DFT results

When the reaction [C5H14NSi]* + Ta(NtBu)(NMe2)3 → NMe2* + [C5H14NSi]Ta(NtBu)(NMe2)2* (Ta(NtBu)(NMe2)3 = (tert-butylimido)tris(dimethylamido)tantalum) at a full inhibitor layer of (dimethylamino)trimethylsilane (bound by SiMe3(NMe2) → SiC5H14N* + ½ H2; 2.0 per nm²) on clean Mo(110) (1.54 nm² cell) is calculated with rev-vdW-DF2//r2SCAN+rVV10 (remark: not checked against measurements), the reaction energy from the separated reactants to the adsorbed products is 0.27 eV.
When H2 adsorbed on a full inhibitor layer of HCOOH (bound by HCOOH → CHO2* + ½ H2; 5.6 per nm²) on pristine (100) surface of TiN (1.78 nm² cell) is calculated with r2SCAN+rVV10, the change in the surface-normal dipole moment per cell on adsorption, positive if its positive end is on the vacuum side is -0.02 e Å, the work function change ΔΦ on adsorption is 0.02 eV, the ΔZPE for adsorption is 0.06 eV and the entropy of adsorption in the harmonic approximation at 250 °C and 1 bar is -71 J/(mol K).
When the reaction Hf(NMe2)4 → Hf(NMe2)3* + NMe2* (Hf(NMe2)4 = tetrakis(dimethylamido)hafnium) at a full inhibitor layer of (3-aminopropyl)triethoxysilane (bound by APTES → SiC7H18NO2* + C2H5O*; 1.3 per nm²) on clean W(110) (1.48 nm² cell) is calculated with optB88-vdW//r2SCAN+rVV10 (remark: not checked against measurements; a product has no bond to the surface, and might desorb; the reference layer relaxed to a lower form), the reaction energy from the separated reactants to the adsorbed products is 0.69 eV.
When the reaction Ru(tmm)(CO)3 → Ru(tmm)(CO)2* + CO (Ru(tmm)(CO)3 = tricarbonyl(trimethylenemethane)ruthenium) at a full inhibitor layer of 1,3-diisopropylimidazol-2-ylidene (bound by IiPr + H* → C9H17N2*; 0.7 per nm²) on methylated amorphous SiO2 with 2.8 Si-CH3/nm² and 1.4 OH/nm² (model of SiOCH) (1.45 nm² cell, gas at 10 Pa) is calculated with transition-state theory on rev-vdW-DF2//r2SCAN+rVV10 (remark: not checked against measurements; from a constrained structure, not a true saddle; one patch of a glass that a learned potential made; the slab may have a lower form; with estimated vibrations), the log10(r_net / s⁻¹) per site at 150 °C, competing reactions neglected is -26.8, the log10(r_net / s⁻¹) per site at 250 °C, competing reactions neglected is -21.8 and the log10(r_net / s⁻¹) per site at 350 °C, competing reactions neglected is -18.3.
We ran optB88-vdW//r2SCAN+rVV10 on the reaction HfCp(OMe)3 → Hf(C5H5)(OMe)2* + OMe* (HfCp(OMe)3 = (cyclopentadienyl)trimethoxohafnium) at a full inhibitor layer of butanethiol (bound by BuSH → C4H9S* + ½ H2; 6.1 per nm²) on clean Cu(111) (1.48 nm² cell) (remark: not checked against measurements; a surface atom is drawn up, over an unknown barrier; from a constrained structure, not a true saddle) and found that its transition-state energy relative to the separated reactants is 3.14 eV, its activation barrier relative to the adsorbed state is 3.76 eV and its change in transition-state energy due to the inhibitor (inhibited − uninhibited, most favorable site on each) is 3.51 eV.
We ran ωB97M-V//r2SCAN+rVV10 on the reaction O-H* + HfCl4 → O-HfCl3* + HCl at a full inhibitor layer of FC6H4NH2 (bound by FC6H4NH2 + OH* → C6H5NF* + H2O; 3.3 per nm²) on amorphous HfO2 with 6.7 OH/nm² (1.19 nm² cell) (remark: not checked against measurements; from a constrained structure, not a true saddle; one patch of a glass that a learned potential made; the top may be a constrained point on the way into the layer) and found that its transition-state energy relative to the separated reactants is -0.53 eV and its change in transition-state energy due to the inhibitor (inhibited − uninhibited, most favorable site on each) is 1.07 eV.
We ran optB88-vdW//r2SCAN+rVV10 on H2 adsorbed on disordered RuO2 layer on Ru(0001), with 3.8 OH per nm² (a model of ruthenium's native oxide), carrying the product of O-H* + Mo(NMe2)4 → O-Mo(NMe2)3* + HNMe2 (1.57 nm² cell) (remark: not checked against measurements; its electronic state is in doubt; one patch of a glass that a learned potential made; the precursor's own reaction is doubtful) and found that its energy of molecular adsorption, with negative values meaning bound is -0.23 eV.
When the reaction MoO2Cl2 → MoO2Cl* + Cl* at a full inhibitor layer of aniline (bound by aniline → C6H6N* + ½ H2; 3.0 per nm²), less one molecule per cell, on clean Rh(111) (0.99 nm² cell) is calculated with optB88-vdW//r2SCAN+rVV10 (remark: not checked against measurements; its electronic state is in doubt; r2SCAN+rVV10's magnetism here may be an artefact), the transition-state energy relative to the separated reactants is -1.45 eV, the activation barrier relative to the adsorbed state is 0.88 eV and the reaction energy from the separated reactants to the adsorbed products is -1.60 eV.